First-principles data

ordered Ta₀.₅Nb₀.₅S₂ in P6̄m2, hexagonal, (1,1) superlattice by HSE06+D3(BJ) => volume 18 Å³/atom
Mo₂BC₂ in Imm2, orthorhombic by DFT (PBEsol) => volume 9 Å³/atom